DFT results

Within r2SCAN+rVV10, Ti₂NbBi in P4₂/mmc is found to have a plasma frequency anisotropy ωp,mid/ωp,max along the principal axes of 1, a solar absorptance αs (flat surface) of 42 %, a daylight transmittance at a film thickness of 10 nm of 21 %, a quasi-static Q_LSPR (−ε1/ε2) at 633 nm of 0.03, an optical reflectance for 633 nm light of 58 % and an absolute reflectance anisotropy between polarizations at 633 nm of 5 points.

Mn5Si3-type Y₅Si₃ was studied in DFT (r2SCAN), where its plasma frequency anisotropy ωp,mid/ωp,max along the principal axes equals 0.98, its solar absorptance αs (flat surface) equals 52 %, its daylight transmittance at a film thickness of 10 nm equals 29 %, its quasi-static Q_LSPR (−ε1/ε2) at 532 nm equals 0.00, its optical reflectance for 532 nm light equals 44 % and its absolute reflectance anisotropy between polarizations at 532 nm equals 3 points.

Within DFT (r2SCAN), Mn3Si in Fm-3m is found to have a plasma frequency anisotropy ωp,mid/ωp,max along the principal axes of 1, a solar absorptance αs (flat surface) of 50 %, a daylight transmittance at a film thickness of 200 nm of 0.00 %, a quasi-static Q_LSPR (−ε1/ε2) at 555 nm of 0.00, an optical reflectance for 555 nm light of 45 % and an absolute reflectance anisotropy between polarizations at 555 nm of 0 points.

Within DFT (r2SCAN), Ag3ZnIn in P-1 is found to have a plasma frequency anisotropy ωp,mid/ωp,max along the principal axes of 0.96, a solar absorptance αs (flat surface) of 22 %, a daylight transmittance at a film thickness of 10 nm of 21 %, a quasi-static Q_LSPR (−ε1/ε2) at 633 nm of 0.99, an optical reflectance for 633 nm light of 74 % and an absolute reflectance anisotropy between polarizations at 633 nm of 6 points.

YSn₂ in Cmcm was studied in DFT (r2SCAN), where its plasma frequency anisotropy ωp,mid/ωp,max along the principal axes equals 0.82, its solar absorptance αs (flat surface) equals 37 %, its daylight transmittance at a film thickness of 10 nm equals 25.7 %, its quasi-static Q_LSPR (−ε1/ε2) at 555 nm equals 0.20, its optical reflectance for 555 nm light equals 55 % and its absolute reflectance anisotropy between polarizations at 555 nm equals 4 points.

Tm₂Ta₃Si₄ in P2₁/c was studied in DFT (r2SCAN), where its plasma frequency anisotropy ωp,mid/ωp,max along the principal axes equals 0.95, its solar absorptance αs (flat surface) equals 48 %, its daylight transmittance at a film thickness of 200 nm equals 0.00 %, its quasi-static Q_LSPR (−ε1/ε2) at 555 nm equals 0.00, its optical reflectance for 555 nm light equals 47 % and its absolute reflectance anisotropy between polarizations at 555 nm equals 2 points.

Pd2MnSn in Fm-3m was studied in DFT (r2SCAN), where its plasma frequency anisotropy ωp,mid/ωp,max along the principal axes equals 1, its solar absorptance αs (flat surface) equals 38 %, its daylight transmittance at a film thickness of 10 nm equals 51 %, its quasi-static Q_LSPR (−ε1/ε2) at 633 nm equals 0.54, its optical reflectance for 633 nm light equals 52 % and its absolute reflectance anisotropy between polarizations at 633 nm equals 0 points.

ZrTi2N in P63/mmc was studied in DFT (r2SCAN), where its plasma frequency anisotropy ωp,mid/ωp,max along the principal axes equals 1, its solar absorptance αs (flat surface) equals 42 %, its daylight transmittance at a film thickness of 10 nm equals 18 %, its quasi-static Q_LSPR (−ε1/ε2) at 633 nm equals 0.00, its optical reflectance for 633 nm light equals 54 % and its absolute reflectance anisotropy between polarizations at 633 nm equals 4 points.

TiTa₂Mo in F4̄3m was studied in r2SCAN+rVV10, where its plasma frequency anisotropy ωp,mid/ωp,max along the principal axes equals 1, its solar absorptance αs (flat surface) equals 33 %, its daylight transmittance at a film thickness of 10 nm equals 31 %, its quasi-static Q_LSPR (−ε1/ε2) at 633 nm equals 0.15, its optical reflectance for 633 nm light equals 48 % and its absolute reflectance anisotropy between polarizations at 633 nm equals 0 points.

Within DFT (r2SCAN), PuSb in P4/mmm is found to have a plasma frequency anisotropy ωp,mid/ωp,max along the principal axes of 0.37, a solar absorptance αs (flat surface) of 52 %, a daylight transmittance at a film thickness of 10 nm of 28 %, a quasi-static Q_LSPR (−ε1/ε2) at 300 nm of 0.02, an optical reflectance for 300 nm light of 50 % and an absolute reflectance anisotropy between polarizations at 300 nm of 13 points.

TiSe5 in Cmcm was studied in DFT (r2SCAN) (remark: only rough, in a semimetal), where its plasma frequency anisotropy ωp,mid/ωp,max along the principal axes equals 0.65.

Within DFT (r2SCAN), HgCd₃ in P6₃/mmc is found to have a plasma frequency anisotropy ωp,mid/ωp,max along the principal axes of 1, a solar absorptance αs (flat surface) of 16 %, a daylight transmittance at a film thickness of 200 nm of 0.00 %, a quasi-static Q_LSPR (−ε1/ε2) at 555 nm of 1.00, an optical reflectance for 555 nm light of 76 % and an absolute reflectance anisotropy between polarizations at 555 nm of 35 points.

Hf₅Ge₂Sb₂ in Cmce was studied in DFT (r2SCAN), where its plasma frequency anisotropy ωp,mid/ωp,max along the principal axes equals 0.97, its solar absorptance αs (flat surface) equals 47 %, its daylight transmittance at a film thickness of 10 nm equals 32 %, its quasi-static Q_LSPR (−ε1/ε2) at 633 nm equals 0.00, its optical reflectance for 633 nm light equals 47 % and its absolute reflectance anisotropy between polarizations at 633 nm equals 8 points.

Within DFT (r2SCAN), Cu₃Cr₃Te₈ in R3̄m is found to have a plasma frequency anisotropy ωp,mid/ωp,max along the principal axes of 1, a solar absorptance αs (flat surface) of 56 %, a daylight transmittance at a film thickness of 10 nm of 39 %, a quasi-static Q_LSPR (−ε1/ε2) at 633 nm of 0.00, an optical reflectance for 633 nm light of 36 % and an absolute reflectance anisotropy between polarizations at 633 nm of 2 points.

Within DFT (r2SCAN), Zr₂TaC₃ in Immm is found to have a plasma frequency anisotropy ωp,mid/ωp,max along the principal axes of 0.98, a solar absorptance αs (flat surface) of 51 %, a daylight transmittance at a film thickness of 10 nm of 44 %, a quasi-static Q_LSPR (−ε1/ε2) at 633 nm of 0.00, an optical reflectance for 633 nm light of 28 % and an absolute reflectance anisotropy between polarizations at 633 nm of 1 points.

Pd₅Al₃ in Pbam was studied in DFT (r2SCAN), where its plasma frequency anisotropy ωp,mid/ωp,max along the principal axes equals 0.97, its solar absorptance αs (flat surface) equals 35 %, its daylight transmittance at a film thickness of 10 nm equals 30 %, its quasi-static Q_LSPR (−ε1/ε2) at 633 nm equals 0.55, its optical reflectance for 633 nm light equals 63 % and its absolute reflectance anisotropy between polarizations at 633 nm equals 10 points.